First-principles data

Ga2PAs (Pmc21), neutral As vacancy (site 1 of 2), 32-atom cell, from the pure elements; LDA (remark: doubtful: it includes the strain energy of another functional's geometry); defect formation energy 3.2 eV